Calculated properties

| compound | space group | method | mean Ca-site bond distance (CN = 7) [Å] |
|---|---|---|---|
| BaCaPtO3 | C2/m | HSE06 | 2.511 |